non-polar orthorhombic (Pbcn) HfO2 with Y on 6.25% of the cation sites and Ta on 6.25% of the cation sites, stress-free, one quasi-random Hf28Y2Ta2O64 cell
functional: r2SCAN meta-GGA
remark: not checked against measurements
ΔE relative to the polar Pca2_1 phase: 16.2 meV per formula unit

antipolar orthorhombic Pbca Hf0.5Zr0.5O2 with a silicon cation fraction of 6.25%, on a (111) polar-phase template at +3% epitaxial strain, in its own energetically favored orientation, one Hf15Zr15Si2O64 quasirandom configuration
functional: r2SCAN+rVV10
unit-cell volume per cation site: 34.23 Å3
(σ_xx + σ_yy)/2 with z along the plane normal, tensile positive: 11.0 GPa

OH-terminated α-cristobalite SiO2(101) (4.9 single silanols/nm²), etch step (*O)3Si(OH) + HF(g) → (*O)3SiF + H2O(g) (HF replacing OH, with a neighbouring group of the surface as the proton's relay), A = 1.63 nm² per surface cell
functional: transition-state theory on rev-vdW-DF2//r2SCAN+rVV10
remark: r2SCAN+rVV10 missed its lab check on barriers
log10 of the pseudo-first-order rate constant in s⁻¹ per free site, from the gas at 1 Torr and 25 °C: -18.2
log10 of the pseudo-first-order rate constant in s⁻¹ per free site, from the gas at 1 Torr and 250 °C: -9.9
log10 of the pseudo-first-order rate constant in s⁻¹ per free site, from the gas at 1 Torr and 600 °C: -5.4
log10 of the rate constant (s⁻¹) from the adsorbed state at 25 °C: -18.0
log10 of the rate constant (s⁻¹) from the adsorbed state at 250 °C: -5.3
log10 of the rate constant (s⁻¹) from the adsorbed state at 600 °C: 1.4

S at the coincidence interface of Mo(110) with N-terminated TiN(111), one solute atom per 0.98 nm², matched at 14:13 surface cells, rotated by 0.8°, TiN strained by 0.2% and -2.7%
functional: RPBE
remark: the same calculation in r2SCAN missed its lab check; an idealized interface, with no sites tried inside the TiN; the fracture surfaces are metastable
change in Griffith work of interfacial separation per solute atom (Rice-Wang, negative if embrittling), solute on the TiN fracture surface: -0.48 eV

Mo(CO)2(ads) on Mo(321)
functional: rev-vdW-DF2
remark: this method missed its lab check
formation energy ΔE_f with respect to solid molybdenum and gaseous CH4, H2O and H2: 1.08 eV

polar orthorhombic Pca2₁ Hf0.5Zr0.5O2 with Al on an Hf site paired with a vacant O site at the 180° domain wall on (100), polar layers in register with no change of tetragonal pattern, alternating cation planes normal to c, complex with q = +1 at (0, 0, 0) and (0.25, -0.25, 0.25) referred to the non-polar parent cell, O site in 3-fold coordination, domain boundary area of 51 Å² per complex
functional: LDA on r2SCAN+rVV10 geometries
remark: not checked against measurements; the defect partly reverses its neighbours; the defect changes its form as the wall passes; uncorrected for its images' field, which can attract the wall
absolute value of the defect energy difference between the two domains: 0.466 eV

amorphous Ta2O5 with 4.7 OH per nm², reaction [C2H5O]* + Ru(tmm)(CO)3 → [C2H5O]Ru(tmm)(CO)2* + CO (Ru(tmm)(CO)3 = tricarbonyl(trimethylenemethane)ruthenium) at a full inhibitor layer of ethanol (bound by EtOH + OH* → C2H5O* + H2O; 4.7 per nm²), 1.27 nm² cell
functional: ωB97M-V//r2SCAN+rVV10
remark: not checked against measurements; one patch of a glass that a learned potential made; the slab has a lower form
net reaction energy with reactants and products at infinite separation: 1.33 eV

NO/Al3Sc(111) with mixed Al/Sc termination
functional: detailed balance with unit sticking on optB88-vdW//rev-vdW-DF2
remark: the same calculation in rev-vdW-DF2 missed its lab check on binding energies
log10(k_d/s⁻¹) for desorption at 200 °C: -17.8
log10(k_d/s⁻¹) for desorption at 300 °C: -11.7
log10(k_d/s⁻¹) for desorption at 400 °C: -7.5

amorphous In-Ga-Zn-O (In:Ga:Zn = 5:1:3), Zn atom (bonded to 4 O at 1.91 to 2.07 Å), melt-quench model no. 4, without defects
functional: r2SCAN with semicore states
remark: such values missed their lab check; a learned potential made the glass
QCC C_Q for Zn-67: 18.4 MHz

Ir dissolved interstitially in amorphous silicon nitride SiN:H with 20% H, E_F = E_CBM − E_g/2
functional: HSE06 on r2SCAN geometries
remark: not checked against measurements; the glass is a bond-switching model; no lower charge was tried
thermodynamically stable charge state: -1 e

gas-phase reaction GaCl3(AsH3) → GaCl3 + AsH3
functional: a collision-limit estimate on ωB97M-V//PBE0-D3(BJ)
remark: not checked against measurements; at the collision or kT/h limit
upper limit of log10 k∞ (k∞ in s⁻¹) at 400 °C: 13.1

amorphous In-Ga-Zn-O (In:Ga:Zn = 1:1:4), O atom (bonded to 1 Ga and 3 Zn; 3.29 Å from the defect) at an O vacancy (charge 0; the missing O was bonded to 1 In, 1 Ga and 1 Zn; nearest metals Ga at 1.4 Å, In at 1.8 Å, Zn at 2.5 Å, In at 3.5 Å and In at 3.5 Å)
functional: r2SCAN meta-GGA
remark: not checked against measurements; a learned potential made the glass; with the core hole its sign may differ
O 1s binding energy shift without final-state effects, relative to the O average in the defect-free film: 0.89 eV
O 1s binding energy shift in the initial-state approximation, relative to the same atom without the defect: 0.05 eV

tetragonal SrTiO3 (I4/mcm), vacancy of O next to a vacancy of Sr, charge +1, spin 1/2, on the O site with 4 Sr and 2 Ti at a mean 2.49 Å, about C1 symmetry, nucleus: O with 2 Ti at 1.95 to 1.98 Å and 2 Sr at 2.60 to 2.67 Å, 2.89 Å from the atom with the most spin, mean of 2 alike
functional: DD-PBE0 on HSE06 geometries
remark: this charge is never the stable one; some of the distortion may be the host's own
isotropic hyperfine parameter a for ¹⁷O: -4.38 MHz
¹⁷O anisotropic HFCC A_aniso (A∥ = A_iso + 2A_aniso): -4.60 MHz
¹⁷O quadrupole coupling constant: -1.28 MHz
Voronoi spin population of the atom: 0.027 electrons

bare W(110) slab, Mo atom (in Cl2Mo; bonded to 2 Cl, and to 4 W of the surface) of reacted MoCl5 (split into Cl2Mo (on W) and 3 × Cl (on W)), coverage = 0.88/nm2
functional: r2SCAN on r2SCAN+rVV10 geometries
remark: other products may be lower
initial-state Bader charge of Mo (no core hole): 0.48 e
final-state Bader charge of Mo, including the core-hole charge: 0.12 e
adsorbate's uptake of Bader electrons in response to core ionisation (overstates the charge transfer): 1.28

anatase O2Ti (No. 141), H-Al pair (H_i–Al_Ti), charge state 0
functional: r2SCAN meta-GGA
remark: such values missed their lab check
defect-induced change in the 1s binding energy of one oxygen atom 1.0 Å from the center of the defect (initial-state model, relative to the perfect crystal): 0.64 eV
defect-induced change in the 1s binding energy of one oxygen atom 1.6 Å from the center of the defect (initial-state model, relative to the perfect crystal): -0.27 eV
defect-induced change in the 1s binding energy of one oxygen atom 2.1 Å from the center of the defect (initial-state model, relative to the perfect crystal): -0.25 eV
defect-induced change in the 1s binding energy of one oxygen atom 2.3 Å from the center of the defect (initial-state model, relative to the perfect crystal): -0.32 eV
defect-induced change in the 1s binding energy of one oxygen atom 2.6 Å from the center of the defect (initial-state model, relative to the perfect crystal): -0.29 eV
defect-induced change in the 1s binding energy of one oxygen atom 2.9 Å from the center of the defect (initial-state model, relative to the perfect crystal): -0.28 eV

gaseous Si(OH)(OEt)2, name: diethoxo(hydroxo)silicon
functional: ωB97X-D3(BJ)
zero-point vibrational energy (ZPVE): 4.274 eV